DFT results

crystal	space group	system	method	mean surface energy [J/m²]	mean tensile surface stress averaged over directions [N/m]
(112) LaRhC2 surface	#76	C termination above C and LaC2 and, on the other side, Rh termination above LaRh2	DFT-r2SCAN	1.19	0.3